DFT results

formula, space group, system, method, remark, result, observed
tetragonal V13Co3, P4/mmm, -, MACE-MPA-0 (machine-learned potential), -, volume 12.8 Å³/atom, -
tetragonal Sr2HfTiO6, I4/m, -, GGA-PBE, -, heat of formation -3.37 eV atom⁻¹, -
orthorhombic TiNbGe2, Amm2, -, DFT-LDA, -, heat of formation -0.41 eV atom⁻¹, -
HfSnS2Se2, -, "nanosheet, both in-plane lattice constants changed by -1.5%", DFT-LDA, -, calculated band gap 0.00 eV, -
AgP2BiSe6, -, "nanosheet, both in-plane lattice constants changed by +3%", revPBE+D3(BJ), -, mh* (harmonic average over directions) 0.723 m0, -
RuPdGe, P4/nmm, -1.5% biaxial strain in the (001) plane, AM05, -, DOS within ~0.2 eV of EF 1.288 states/eV per atom; maximum atom-resolved spin moment 0.001 μB, -
defect chalcopyrite cadmium thiogallate, I-4, -, HSE03, -, "calculated direct gap Eg,dir 2.977 eV", "smallest direct gap 3.44 eV (direct, optical absorption)"
trigonal SiH, P-3m1, -2% equibiaxial strain in (0001), GW (G0W0 from PBE), -, "calculated direct gap Eg,dir 3.406 eV", -
W2S3Se, -, "sheet, +4% uniaxial strain along a shortest lattice vector", vdW-DF-cx, -, calculated band gap 1.64 eV, -
monoclinic Ti3IrSi4, Pm, -1.5% [100] uniaxial strain, GGA-PBE, -, DOS within ~0.2 eV of EF 0.588 states/eV per atom, -
monoclinic Al5InGa2Sb2As6, Pm, -2% [010] uniaxial strain, GGA-PBEsol, -, volume 24.7 Å³/atom, -
orthorhombic HgCd2SeTe2, Imm2, -, PET-MAD-S 1.6+D3(BJ) (machine-learned potential), -, lowest zone-center optical phonon frequency (negative if imaginary) 13.72 cm⁻¹, -
monoclinic Ni2PAsSe6, Cm, -, TPSS, doubtful: it includes the strain energy of another functional's geometry, heat of formation -0.11 eV atom⁻¹, -
trigonal ordered BiTe0.5Se0.5, P3m1, -, HSE06@PBE, "doubtful: the step to a band edge, which was taken from another method's bands, may not hold here", "calculated direct gap Eg,dir 0.438 eV", -
tetragonal CoNi2Fe, I-4m2, -, MS2, -, DOS within ~0.2 eV of EF 0.714 states/eV per atom; average Fermi velocity 3.354 10⁵ m/s; spin polarization around the Fermi energy -59.63 %; maximum atom-resolved spin moment 2.814 μB, -
orthorhombic CsTiOSe, Pmm2, -, DFT-LDA, -, net spin moment 0.17 μ_B/atom, -
Pb3ZnSe4, R-3m, -, GFN1-xTB (tight binding), -, C44 20.27 GPa, -
wurtzite GaN, P63mc, -, GW (G0W0 from LDA), -, "calculated direct gap Eg,dir 3.237 eV", "band gap 3.44 eV (hexagonal, 298 K)"
Ge3C, P3m1, -1.6% uniaxial strain along [11-20], GGA-PBEsol, -, DOS within ~0.2 eV of EF 0.177 states/eV per atom; strain energy per atom 1.695 meV/atom; axial stress under uniaxial loading (tensile positive) -1.857 GPa, -
tetragonal MgO (magnesia), P42/mnm, "+2% strain along [001], no Poisson relaxation", GGA-PBE, -, electron effective mass 0.35 m0, -
tetragonal Ba2Mn2OSe2F2, I4/mmm, FM ordering, HSEsol, -, net spin moment 1.11 μ_B/atom, -
TiSnPTe2, -, nanosheet, GGA-PBE, -, calculated band gap 0.00 eV, -
rhombohedral TaNb3WC5, R3m, -, PET-MAD-S 1.6 (machine-learned potential), -, volume 11.1 Å³/atom, -
orthorhombic TaVS5, Pmm2, P = 6 GPa, DFT-LDA, -, calculated band gap 0.00 eV, -
HfZr2TiN4, Pmm2, -1.5% uniaxial strain along [100], GGA-PBE, -, lattice constant a 3.138 angstrom; lattice parameter b 4.524 angstrom; lattice constant c 6.414 angstrom; mass per unit volume 8.477 g/cc; mean nearest-neighbour distance 2.212 angstrom; shortest center-to-vertex distance in the Ti coordination polyhedron 2.177 angstrom, -
BiSbTe3, -, nanosheet, GGA-PBEsol, -, calculated band gap 0.77 eV, -
ordered Hf0.5Zr0.5Se3, -, "nanosheet, both in-plane lattice constants changed by +3%", GGA-PBEsol, -, strain energy per atom 15.33 meV/atom; average in-plane stress (tensile positive) 3.149 N/m, -
monoclinic ordered Sn0.25Si0.75O2, C2/m, +2% [010] uniaxial strain, PET-OMat-S (machine-learned potential), -, volume 9.1 Å³/atom, -
wurtzite indium(III) antimonide, -, -, r²SCAN, doubtful: the gap is so narrow that the bands may be crossed or inverted, "calculated direct gap Eg,dir 0.047 eV", "InSb (zincblende, F-43m): band gap 0.17 eV (300 K)"
HfZrN2, P-6m2, -0.8% uniaxial strain along [1-100], PET-OMat-S (machine-learned potential), -, strain energy per atom 0.986 meV/atom; axial stress under uniaxial loading (tensile positive) -3.253 GPa, -
Pb2HfTiO6, R3m, -, rSCAN, -, electron effective mass 1.24 m0, -
TiVO4, I-4m2, -, optB88-vdW, -, net spin moment 0.16 μ_B/atom, -